Calculations on the reaction H2* + Cl* → HCl* + H* on Mo(110) precovered with 8.9 Cl per nm² (1.12 nm² cell) with RPBE//rev-vdW-DF2 (remark: the barrier may be too high, as the path starts above the reactants' lowest state; the layer rearranges into a higher form than its reference, and a lower one may exist) yield an activation energy Ea (reference: reactants adsorbed separately) of 0.86 eV.

Calculations on the Langmuir–Hinshelwood step cyclo[CH(O)CHCHCHCHCH](a) + O(a) → cyclo[CCHCH(O)CHCHCH](a) + OH(a) over Ir(111) with RPBE//rev-vdW-DF2 yield an activation energy Ea (reference: reactants adsorbed separately) of 1.79 eV.

With optB88-vdW//rev-vdW-DF2, we obtain for the reaction Ru(CH2CHCH2)2* + O* → Ru(CH2CHCH2)(CH2CHCH)* + OH* on Ru(0001) (remark: the same calculation in rev-vdW-DF2 missed its lab check; a lower path, on which other bonds change too, may exist; the barrier may be far too high, as the path may not begin at the reactant's lowest pose) an activation energy Ea (reference: reactants adsorbed separately) of 1.65 eV.

With r²SCAN+rVV10//rev-vdW-DF2, we obtain for the RhH(CO)2 + H → Rh(CO)2 + H2 reaction with all species adsorbed on Rh(111) (remark: the same calculation in rev-vdW-DF2 missed its lab check; the barrier may be too low, as DFT didn't follow the whole path; the slab's lower magnetic state isn't used) an activation energy Ea (reference: reactants adsorbed separately) of 1.36 eV.